Computed values

With r²SCAN, we obtain for the fcc Rh(111) / 1 atomic plane of hcp Ti(0001) / fcc Rh(111) junction (stack listed bottom to top, 16:13:16 surface unit cells, maximum strain 1%, twist between close-packed rows of successive crystals 14° then 14°, leads twinned) (remark: an idealized interface) a net Bader charge of the lower Rh normalized to interface area of -8.6 e/nm², an areal Bader charge density of the Ti of 17.2 e/nm² and a net sheet charge density of the upper Rh (Bader partitioning) of -8.6 e/nm².

With r²SCAN, we obtain for the fcc Rh(111) / 1 atomic plane of rock-salt TiN(001) / fcc Rh(111) junction (stack listed bottom to top, 16:11:16 surface unit cells, maximum strain 1.6%, twist between close-packed rows of successive crystals 4° then 4°, leads twinned) (remark: an idealized interface) a net Bader charge of the lower Rh normalized to interface area of -2.1 e/nm², a TiN net Bader charge per unit interface area of 3.7 e/nm² and a net sheet charge density of the upper Rh (Bader partitioning) of -1.5 e/nm².